Crystal, Case, Functional, Remark, Isotropic ⁶⁹Ga hyperfine coupling a [MHz], Axial ⁶⁹Ga hyperfine coupling b (A∥ = a + 2b) [MHz]
diamond cubic Si, "Ga–Mn defect pair (Ga_Si–Mnᵢ), charge +1, spin 5/2, about C3v symmetry, nucleus: Ga with 4 Si at 2.33 to 2.49 Å and 1 Mn at 2.47 Å, part of the defect, 2.47 Å from the atom with the most spin", DD-PBE0 on HSE06 geometries, the isotropic part lacks core polarization, -14.3, -3.38